Q: What does DFT-HSE06 give for Pb4SeS2Te [C2/m, No. 12]?
A: The mean nearest-neighbour (NN) distance of sulfur for a coordination number of 6 is 3.010 Å and the mean nearest-neighbour (NN) distance of selenium for a coordination number of 6 is 3.103 Å.

Task: estimate the DFT-r2SCAN result for Li2LaBiS4 [P2/m, No. 10].
Answer: mean nearest-neighbour (NN) distance of sulfur for a coordination number of 6 2.821 Å

Task: estimate the DFT-r2SCAN result for SrSn4Se3S2 [Immm].
Answer: mean nearest-neighbour (NN) distance of sulfur for a coordination number of 6 2.984 Å

Q: What does DFT-r2SCAN give for Sr6Te2S3Se [C2]?
A: The mean nearest-neighbour (NN) distance of sulfur for a coordination number of 6 is 3.099 Å and the mean nearest-neighbour (NN) distance of tellurium for a coordination number of 6 is 3.253 Å.

Task: estimate the DFT-r2SCAN result for Pb6Se3S2 [C2/m].
Answer: mean nearest-neighbour (NN) distance of sulfur for a coordination number of 6 2.986 Å and mean nearest-neighbour (NN) distance of selenium for a coordination number of 6 3.049 Å

Q: What does DFT-r2SCAN give for Na2LaBiSe2S2 [P2/m, No. 10]?
A: The mean nearest-neighbour (NN) distance of sulfur for a coordination number of 6 is 2.978 Å and the mean nearest-neighbour (NN) distance of selenium for a coordination number of 6 is 2.975 Å.

Task: estimate the DFT-HSE06 result for MgPb4Te3SSe [Cm].
Answer: mean nearest-neighbour (NN) distance of sulfur for a coordination number of 6 2.989 Å and mean nearest-neighbour (NN) distance of tellurium for a coordination number of 6 3.188 Å

Task: estimate the DFT-HSE06 result for Pb2SeS [C2/m, No. 12].
Answer: mean nearest-neighbour (NN) distance of sulfur for a coordination number of 6 3.007 Å